We ran r2SCAN on a Sn2Nb2O7(010) slab (No. 12) and found that its ionization potential is 5.4 eV.
When germanium ditelluride (No. 122) is calculated with phonons at Γ and the response to a field (r2SCAN+rVV10), the static permittivity, as AMSET was given it is 14.9 and the polar phonon's effective energy is 9 meV.